DFT results

At the LDA level, orthorhombic zinc gallate (#63) (remark: doubtful: it includes the strain energy of another functional's geometry) shows a ΔHf of -1.95 eV atom⁻¹. At the RPA@PBEsol level, cubic MoFe₂Al (#225) (remark: not the ground state; doubtful: it includes the strain energy of another functional's geometry) shows a ΔHf of -0.11 eV atom⁻¹.